DFT results

[PBEsol+DMFT] PbCoS2 [P4/nmm]: calculated E_gap = 0.0 eV
[HSE06] InAsS2 [C2/m]: calculated E_gap = 1.7 eV
[HISS] CoZr4N5 [I4/m], spins antiparallel between neighbouring (001) planes: calculated E_gap = 0.0 eV
[PBEsol] Ni3Au4 [I4/mmm], -1.2% uniaxial strain parallel to [100]: calculated E_gap = 0.0 eV